Simulation summary

- amorphous SiO₂ film surface with an areal OH density of 4.1/nm², reaction Ru(PhEt)(Et-chd) → Ru(PhEt)* + Et-chd (with further changes of bonds; Ru(PhEt)(Et-chd) = (1-ethyl-1,4-cyclohexadiene)(ethylbenzene)ruthenium), lateral cell area: 1.45 nm²: r²SCAN+rVV10 (remark: one patch of a glass that a learned potential made; other bonds change too; the slab has a lower form) Ru–O bond length of the newly formed bond in the product 1.97 Å